Computed values

β-Si3N4(0001) with 6.0 NH2 and 6.0 NH per nm², etch step (*N)2(*NH)Si(NH2) + HF(g) + HF(g) → (*N)(*NH)SiF(NH2) + *NH + HF(g) (HF breaking the Si-N back bond (to *N), with a second HF as the proton's relay), 1.50 nm² cell | r²SCAN+rVV10 (remark: not checked against measurements; a proton is already shared or passed in the adsorbed state) | co-adsorption energy of both molecules before reaction (negative if bound) -1.64 eV
(101) surface of α-cristobalite SiO<sub>2</sub> with 4.9 Q³ silanols per nm², reaction O-H* + SiMe(OMe)3 + MeNH2 → O-SiMe(OMe)2* + MeOH + MeNH2 (first ligand exchange), simulation cell of area 1.63 nm² | rev-vdW-DF2//r²SCAN+rVV10 (remark: not checked against measurements) | co-adsorption energy of both molecules before reaction (negative if bound) -1.79 eV | reaction energy (from the separated reactants to the separated products) -0.54 eV | reaction energy (from the separated reactants to the separated products, at the best site found) -0.78 eV | reaction energy (from the separated reactants to the adsorbed products, before desorption) -1.59 eV | desorption energy of both gaseous products 1.04 eV
amorphous Si<sub>2</sub>N<sub>2</sub>O surface bearing 1.7 NH<sub>2</sub> groups, 3.4 OH groups and 3.4 NH groups per square nanometer, etch step (*O)2Si(OH)2 + H2O(g) + H2O(g) → (*O)Si(OH)3 + *OH + H2O(g) (H2O breaking the Si-O back bond, with a second H2O as the proton's relay; once the site has reacted with 1 H2O), four-coordinate Si site, Si-O = 1.61/1.62/1.64/1.65 Å in the initial state, 1.65 Å bond dissociates, 1.18 nm² periodic cell | HSE06-D3(BJ)//r²SCAN+rVV10 (remark: not checked against measurements; one patch of a glass that a learned potential made; one site of one small amorphous model; the reference surface relaxed to a lower form; the surface is metastable, as it has a lower form) | co-adsorption energy of both molecules before reaction (negative if bound) -1.34 eV | reaction energy (from the separated reactants to the separated products, at the best site found) -0.92 eV
silicon (100)-(2×1) surface whose dimers each carry one NH<sub>2</sub> and one H, with NH<sub>2</sub> always on the same side of the row, etch step (*Si)2(*SiH)Si(NH2) + H2O(g) + H2O(g) → (*Si)2Si(NH2)(OH) + *SiH2 + H2O(g) (H2O breaking the Si-Si dimer bond, with a second H2O as the proton's relay), in-plane cell area of 1.18 nm² | r²SCAN+rVV10 (remark: not checked against measurements) | co-adsorption energy of both molecules before reaction (negative if bound) -1.16 eV | reaction energy (from the separated reactants to the separated products) -1.05 eV | reaction energy (from the separated reactants to the adsorbed products, before desorption) -1.54 eV | desorption energy of the gaseous product 0.49 eV